Simulation summary

Within r2SCAN on HSE06 geometries, a substitutional Os impurity at the Zr site in monoclinic zirconia (charge +3, spin 1/2, about C1 symmetry, nucleus: O with 1 Os at 1.82 Å and 2 Zr at 2.30 to 2.32 Å, 1.82 Å from the atom with the most spin) is found to have a ¹⁷O quadrupole coupling constant of 6.05 MHz and a spin density integrated over the atom's Voronoi cell of 0.053 electrons.
The band of the Ge-H stretch of GeH bonded to three Ge (one mode per cell) beside the reacting site before the step PH3(g) → PH2* + H* (at two bonded surface atoms (bare Ge and bare Ge)) on otherwise H-covered Ge(110) (1.4 nm² cell) was studied in r2SCAN+rVV10, where its avg. bond length (stretching bonds) equals 1.550 Å and its Cartesian interatomic force constant along the bond equals 14.3 eV/Å².
Within DFT-r2SCAN, the 18 O atoms (those within 4 Å of the defect) at an O vacancy holding two H (charge 0; as two H on metals; the missing O was bonded to 1 In, 1 Ga and 1 Zn; nearest metals Ga at 1.7 Å, Zn at 2.0 Å, In at 2.6 Å, Zn at 3.0 Å and In at 3.6 Å) in amorphous InGaZnO4 of low density (5.24 g/cm³) (remark: not checked against measurements; a learned potential made the glass; includes a lasting rearrangement of the glass) is found to have an average initial-state O 1s core-level binding energy shift relative to the same atoms in the defect-free structure of 0.17 eV.
A free-standing 1.14 nm thick (10-10) film of trigonal Cu2Al3 (#164) (10 atomic layers, Al-terminated on both sides, T = 300 K, transport along [1-210]) was studied in DFT-r2SCAN (remark: not checked against measurements), where its width-normalized ballistic conductance equals 8.76 G₀/nm, its G_ballistic/A equals 0.598 ×10¹⁵ S/m², its conductance per unit cross section relative to bulk in the ballistic limit equals 1.09 and its relative conductivity σ/σ_bulk (constant-τ approximation, same τ for both) equals 0.863.
Within ωB97M-V//ωB97X-D3(BJ), the gas-phase reaction Hf(CH3O)(MeCp)2(CH3) + cyclo[OSiH2OSiH2] → Hf(OSiH2OSiH2(cyclo[C(CH3)CHCHCHCH]))(CH3O)(MeCp)(CH3) (second reactant: a molecular model of a siloxane ring of two Si; surface modeled: silica) (remark: not checked against measurements) is found to have a ΔH of reaction at 298 K of -69.7 kJ/mol, a free enthalpy of reaction ΔrG at 100 °C and 1 bar of -16.7 kJ/mol, a free enthalpy of reaction ΔrG at 200 °C and 1 bar of -0.6 kJ/mol, a free enthalpy of reaction ΔrG at 300 °C and 1 bar of 15.5 kJ/mol and a free enthalpy of reaction ΔrG at 400 °C and 1 bar of 31.8 kJ/mol.
Within HSE06 on r2SCAN geometries, an In atom (bonded to 6 O; 2.58 Å from the defect) at interstitial H (charge +1; as a hydroxyl; nearest metals Zn at 2.5 Å, In at 2.6 Å, Zn at 2.6 Å, Zn at 2.6 Å and In at 3.0 Å) in amorphous ternary oxide containing indium and zinc in a mole ratio of 1 to 2 (remark: such values missed their lab check, which had only other elements; a learned potential made the glass; includes a lasting rearrangement of the glass) is found to have a ¹¹⁵In C_Q of -270 MHz.
the reactant complex of the gas-phase ligand exchange Hf(N(CH3)2)3Cp + Zn(C2H5)2 → Hf(N(CH3)2)2(C2H5)Cp + Zn(N(CH3)2)(C2H5) (multiplicity = 1) was studied in ωB97M-V//ωB97X-D3(BJ) (remark: not checked against measurements), where its H_rel (298 K, separated reactants as zero) equals -45.0 kJ/mol.
Within RPBE//rev-vdW-DF2, RuF3 on Al/Ru-terminated RuAl(110) (remark: the same calculation in rev-vdW-DF2 missed its lab check on binding energies) is found to have a free energy of adsorption with harmonic vibrational contributions at 200 °C and 10 Pa of -2.51 eV, a free energy of adsorption with harmonic vibrational contributions at 300 °C and 10 Pa of -2.20 eV and a free energy of adsorption with harmonic vibrational contributions at 400 °C and 10 Pa of -1.90 eV.
Within DFT-r2SCAN, Si on Hf's site next to Si on Hf's site in monoclinic HfO2 (P21/c) (charge +1, C1 symmetry, atom: the defect's Si with the longer distance to its nearest O, with 5 O as neighbours) is found to have a largest eigenvalue of the on-site force-constant matrix (all other atoms held fixed) of 31.3 eV/Å², an on-site IFC (intermediate axis, other atoms fixed) of 25.0 eV/Å² and a lowest eigenvalue of the single-atom Hessian (all other atoms frozen) of 18.7 eV/Å².
the reaction CHCCCHCCHO* → CHCCCHCCO* + H* on Ir(100) was studied in r2SCAN+rVV10//rev-vdW-DF2 (remark: not checked against measurements), where its reaction energy relative to isolated adsorbed species, without coadsorbate interactions equals 0.01 eV.
An O atom (bonded to 1 In and 2 Ga; 2.86 Å from the defect) at an O vacancy with one H 2.5 Å away (charge -1; as H on metal; the missing O was bonded to 2 In, 1 Ga and 1 Zn; the metals nearest to the vacant site are In at 1.6 Å, Ga at 1.7 Å, Zn at 2.3 Å, In at 2.6 Å and In at 3.5 Å) in amorphous multicomponent oxide with In, Ga and Zn cations in a mole ratio of 2:3:1 was studied in DFT-r2SCAN (remark: not checked against measurements; a learned potential made the glass; metals trap two of the electrons, and in HSE06 such forms are almost never as stable as charge +1; without the cell's charged background, about 0.2 eV higher per unit of positive charge; with the core hole its sign may differ), where its initial-state O 1s core-level binding energy shift relative to the O average in the defect-free film equals -0.20 eV and its initial-state chemical shift of the O 1s XPS binding energy from the same atom's defect-free value equals -0.16 eV.
A substitutional P impurity at the Mg site in normal spinel magnesium aluminate was studied in r2SCAN with HSE06 band edges (remark: the host's gap may be too narrow), where its E(+1/0) - E_VBM equals 5.10 eV, its E_CBM - E(+1/0) equals 2.08 eV, its E(0/-1) - E_VBM equals 5.69 eV and its E_CBM - E(0/-1) equals 1.49 eV.
Within r2SCAN ΔSCF, C on Si's site next to S on C's site in 4H-SiC (P63mc) (4H polytype, charge 0, on the C site with 4 Si at 1.88 to 1.90 Å and the Si site with 4 C at 1.88 to 1.89 Å, atom: S with 3 Si at 2.13 to 2.14 Å and 1 C at 2.65 Å, part of the defect) (remark: such values missed their lab check, which had only other elements) is found to have a ΔEB(S 2p) relative to S_C (q = +2) of -1.82 eV, an initial-state contribution to the S 2p core-level shift relative to substitutional S on the C site in charge state +2 of -1.93 eV and a final-state relaxation contribution to the S 2p BE shift (reference: S on the C sublattice at charge +2) of 0.11 eV.
Within DFT-r2SCAN, an O atom (bonded to 3 Ga; 2.97 Å from the defect) at an O vacancy (charge +2; the missing O was bonded to 3 Ga; nearest metals Ga at 2.4 Å, Ga at 2.7 Å, Ga at 2.8 Å, Ga at 3.0 Å and Ga at 3.0 Å) in a-Ga2O3 (remark: such values missed their lab check; a learned potential made the glass) is found to have a ¹⁷O quadrupolar coupling constant C_Q of 5.99 MHz and a quadrupolar asymmetry of 0.27.
A C atom (bonded to 2 H, N and C) of intact adsorbed AlH3(NEtMe2) on surface-hydroxylated (0001) α-Al2O3 (areal density of bridging OH = 15.3 nm⁻²) (surface coverage 0.73 nm⁻²) was studied in PBEsol ΔSCF on r2SCAN+rVV10 geometries (remark: its lab check passed, but had no case like this), where its EB(C 1s) (adsorbate-free surface E_vac = 0, calibrated to one experimental line) equals 290.90 eV.
HF-mediated Al–N bond scission in the AlN model cluster Al(OH)2(H2O)-NH2 in water (3 additional explicit water molecules, 1 M etchant, pathway in which the metal first binds the incoming group) was studied in B3LYP-D4/C-PCM (remark: this method missed its lab check; the metal has fewer neighbors than in many solids, so may react far more easily than its film; the metal may hold too few waters; ωB97M-V's barriers on metals are below measured ones), where its ΔG(lower → upper point) at T = 25 °C using the barrier-determining pair from ωB97M-V equals 30.6 kJ/mol.
NH2NH* on Rh(211) with C5H5 preadsorbed at 1.7 nm⁻² (lateral cell area: 1.78 nm²) was studied in rev-vdW-DF2 (remark: the search may have missed a lower arrangement of the layer), where its net adsorbate charge (Bader partitioning of the electron density) equals -0.19 e, its work function change upon adsorption, ΔΦ equals -0.15 eV and its largest harmonic frequency of the adsorbed species equals 3356 cm-1.
a (V_O + 2H) defect near the interface of orthorhombic Hf0.5Zr0.5O2(100) on an amorphous SiO2 layer (0.6 Å into the a-SiO2 from interface 1) was studied in DFT-r2SCAN (remark: one site in one model; the same calculation in HSE06 missed its lab check), where its position of the +2/0 level above the valence-band top of orthorhombic Hf0.5Zr0.5O2 equals 3.11 eV.
Within DFT-r2SCAN, a Ga atom (with a share of the trapped electrons; neighbours O at 1.88, 1.89, 2.17 and 2.28 Å; nearest metal Zn at 2.30 Å; 2.79 Å from the defect) at an O vacancy holding one H (charge -1; as H on metal; the missing O was bonded to 3 Ga; nearest metals Ga at 1.5 Å, Ga at 2.0 Å, Zn at 2.7 Å, Ga at 2.8 Å and Zn at 3.4 Å) in amorphous ternary oxide containing gallium and zinc in a mole ratio of 2 to 1 (remark: not checked against measurements; a learned potential made the glass; metals trap two of the electrons; without the cell's charged background, about 0.2 eV higher per unit of positive charge; with the core hole its sign may differ) is found to have an initial-state Ga 1s core-level binding energy shift relative to the Ga average in the defect-free film of -0.50 eV and an initial-state chemical shift of the Ga 1s XPS binding energy from the same atom's defect-free value of -0.11 eV.
Within DFT-r2SCAN, an O atom (bonded to 2 In, 1 Ga and 1 Zn; 2.93 Å from the defect) at interstitial H (charge +1; as a hydroxyl; nearest metals Ga at 2.5 Å, In at 2.7 Å, In at 3.0 Å, Zn at 3.0 Å and Ga at 3.1 Å) in amorphous multicomponent oxide with In, Ga and Zn cations in a mole ratio of 1:2:1 (remark: such values missed their lab check; a learned potential made the glass) is found to have a ¹⁷O quadrupolar coupling constant C_Q of -2.10 MHz and a quadrupolar asymmetry of 0.63.
Within DFT-r2SCAN, the H interstitial complexed with a substitutional Si impurity at the Y site in cubic yttrium oxide (charge +2, C1 symmetry, local vibrational mode: the 6th highest of 7, mainly a stretch of O-Si) (remark: its lab check passed, but had no case like this) is found to have a Δω_harm (²⁸Si→³⁰Si at defect Si) of -9.1 cm-1 and a Δω_harm (¹⁶O → ¹⁸O at an O site 1.69 Å from the defect Si) of -20.3 cm-1.
Within BEEF-vdW on rev-vdW-DF2 geometries, an ordered monolayer of the amine C4H11N (R-NH2 → RNH2*, R = butyl) on clean NiAl(110) (surface density 4.33 molecules per nm², 1 in each cell) (remark: not checked against measurements) is found to have an energy change per molecule on reaction of the gas with the uncoated surface (negative if energy is released) of -0.71 eV and a work function Φ of the uncoated substrate of 4.93 eV.
Within r2SCAN+rVV10, an O vacancy near the interface of amorphous La2O3 on amorphous HfO2 (0.5 Å into the amorphous La2O3 from interface 1, total charge 0, reaction: the O vacancy + H2 → 2 H on its cations) (remark: one path at one site in one model; the start was held apart, and is no minimum; the H2 is bound to the site; a doubtful saddle; no saddle lies above both ends; not checked against measurements) is found to have an Ea (forward) of 0.00 eV.
Within optB88-vdW on rev-vdW-DF2 geometries, an ordered monolayer of the carboxylic acid C7HF5O2 (R-COOH → RCOO* + H*, R = pentafluorophenyl, H* on a surface anion) on bare rutile SnO2(110) (remark: not checked against measurements; sensitive to the slab's thickness; a small difference, which magnifies errors) is found to have an energy change per molecule added on taking the packing density from 1.86 to 2.33 per nm² (negative if energy is released) of -2.6 eV and an energy change per molecule added on taking the packing density from 2.33 to 3.11 per nm² (negative if energy is released) of -2.9 eV.